With TPSS, we obtain for monoclinic HfPtS4 in P2/m (+1.6% uniaxial strain along [001]) a calculated smallest valence-to-conduction band gap at the same k-point of 1.013 eV.